| Formula | Space group | System | Theory | Remark | Result |
|---|---|---|---|---|---|
| ZrN | Fm-3m, #225 | calcium at the zirconium position (Ca_{Zr}), element-rich limits at μi = μi(pure element) or where a vacancy formation energy reaches zero, other compounds neglected | r2SCAN | not checked against measurements | heat of solution of bulk calcium at the Zr-rich limit 0.31 eV; heat of solution of bulk calcium at the N-rich limit -1.91 eV |
| loss of one H from adsorbed AlH3(N(CH3)3) to adsorbed AlH2(N(CH3)3) plus adsorbed H on the Rh(111) surface precovered with 6.0 Cl per nm² | - | in-plane cell area 1.01 nm² | RPBE//rev-vdW-DF2 | an adsorbed state may be short-lived; it may split as it lands; the saddle has no imaginary mode on a rigid slab; the saddle is mainly another motion than the bond's breaking | reaction barrier measured from the adsorbed reactant 0.07 eV |
| oxidation by aqueous H2O2 plus NH3 of the Si-Si back bond of SiF2-Si on an edge of an H-capped Si10 cluster ((100) model) | - | nonconcerted oxidation, 3 additional explicit H₂O, 1 M preformed etchant complex | r2SCAN-D4/SMD//B3LYP-D4 | this method missed its lab check | G(reactant complex) − G(separated reactants) at 25 °C 32.2 kJ/mol; G_rel of the 1st TS (Si–O formation with 2-fold H transfer, 25 °C, separated reactants as reference) 20.1 kJ/mol; G(adduct intermediate) − G(separated reactants) at 25 °C -13.9 kJ/mol; relative free energy ΔG of transition state 2 (Si–O formation with rupture of Si–Si and O–O) at 25 °C with the separated reactants taken as zero -24.0 kJ/mol; Gibbs free energy of the product complex relative to the separated reactants at 25 °C -527.4 kJ/mol |
| bare m-HfO2(001) surface | - | Cl atom (bonded to Al) of intact adsorbed AlCl3, adsorbed at a surface density of 0.95 × 10¹⁴ per cm² | HSE06 ΔSCF on r2SCAN+rVV10 geometries | not checked against measurements; the surface is metastable, as it has a lower form; at best metastable, as a reacted form is lower | chemical shift ΔEb of the chlorine 2p3/2 binding energy relative to chlorine bonded to aluminum in AlCl3 vapour -2.91 eV |
| the aqueous conversion of [Sn(SO4)(OH)(H2O)2]⁻ (distorted seesaw, singlet, ligand bound by 1 sulfuryl O) to [Sn(SO4)(OH)]⁻ (trigonal pyramidal, singlet, ligand bound by 2 sulfuryl O) | - | balanced by liquid water; ligand, in any protonation state: sulfate | r2SCAN-D4/SMD//B3LYP-D4 with no outer waters | not checked against measurements | standard Gibbs energy change (ΔG°, 25 °C) -5.0 kJ/mol |
| amorphous Ga-Zn-O with Ga:Zn = 5:1 | - | O atom (bonded to 2 Ga and 1 Zn; 2.87 Å from the defect) at an O vacancy holding one H (charge -1; as H on metal; the missing O was bonded to 3 Ga; nearest metals Ga at 1.8 Å, Ga at 1.8 Å, Ga at 1.9 Å, Zn at 3.6 Å and Ga at 3.6 Å) | r2SCAN | such values missed their lab check; a learned potential made the glass; metals trap two of the electrons | ¹⁷O NMR quadrupolar coupling parameter C_Q 5.20 MHz; quadrupole asymmetry parameter η 0.64 |
| monoclinic (P21/c) ZrO2 with La on 6.25% of the cation sites and compensating vacancies on 1.56% of the O sites | - | clamped to the polar phase's (001) plane at -1% biaxial strain, in its own lowest orientation, one quasi-random Zr30La2O63 cell | LDA | not checked against measurements | film energy relative to the polar orthorhombic phase (Pca2_1) film -5.4 meV per formula unit |
| MoO2Br2 on the Si-terminated (110) surface of Mo3Si precovered with 11.8 O/nm² | - | in-plane cell area 1.35 nm² | r2SCAN+rVV10//rev-vdW-DF2 | the same calculation in rev-vdW-DF2 missed its lab check on clean surfaces; the surface itself rearranges; the layer rearranges into a higher form than its reference, and a lower one may exist; the layer has a lower arrangement that the search missed | adsorption energy ΔE_ads (exothermic negative) -2.86 eV |
| amorphous In-Ga-Zn oxide (In:Ga:Zn = 1:4:1) | - | In atom (bonded to 5 O; 3.14 Å from the defect) at interstitial H (charge +1; as a hydroxyl; nearest metals Ga at 2.4 Å, In at 2.8 Å, Ga at 2.8 Å, Ga at 3.0 Å and In at 3.1 Å) | HSE06 on r2SCAN geometries | such values missed their lab check, which had only other elements; a learned potential made the glass | ¹¹⁵In C_Q -155 MHz |
| reaction Cu(hfac)(vtms)* → Cu(hfac)* + vtms* on Al-terminated θ-CuAl2(001) precovered with 21.9 Cu per nm² | - | 1.83 nm² cell, hfac: hexafluoroacetylacetonate, vtms: vinyltrimethylsilane, SiC5H12 | optB88-vdW//rev-vdW-DF2 | the same calculation in rev-vdW-DF2 missed its lab check on clean surfaces' barriers; the surface itself rearranges; the layer rearranges into a lower form than its reference; it may split as it lands; counts from the reactant's rearranged layer; the layer is metastable | reaction barrier measured from the adsorbed reactant 0.20 eV |
| InGaZnO4 (amorphous, quench rate = 3 K/ps) | - | metal with a share of the trapped electrons at an O vacancy (charge 0) | LAK ΔSCF on r2SCAN geometries | not checked against measurements; a learned potential made the glass; some sites may ionize in a larger cell; some sites include a lasting rearrangement of the glass | average In 3d chemical shift at 22 indium sites from the mean indium binding energy in the defect-free film -0.30 eV; lowest In 3d binding energy shift among 22 In sites with respect to the In average in the defect-free film -0.82 eV; highest indium 3d binding-energy shift among the 22 sites occupied by indium, with that element's mean in the defect-free film taken as zero 0.32 eV; 1σ spread of the In 3d core-level binding-energy shift over 22 sites where that atom is In 0.31 eV; ΔEB(In 3d) relative to the In average in the defect-free film (mean of the 4 sites coordinated to 3 O) -0.18 eV; ΔEB(In 3d) relative to the In average in the defect-free film (mean of the 9 sites coordinated to 4 O) -0.29 eV |
| hydroxyl-covered (0001) face of alpha-Al2O3 with 15.3 bridged OH groups/nm² | - | band of the bend of OH bonded to two Al (mixed with the bend of CH bonded to two C and Ru; the highest in wavenumber of 3 such; one mode per cell) at the reacting site after the step Ru(chd)(CO)3 → Ru(chd)(CO)2* + CO (chd = 1,3-cyclohexadiene), in-plane cell area of 1.4 nm² | r2SCAN+rVV10 | such values missed their lab check in r2SCAN+rVV10; the product may have lower forms | harmonic wavenumber 943 cm-1; harmonic wavenumber after deuteration (H → D) 722 cm-1 |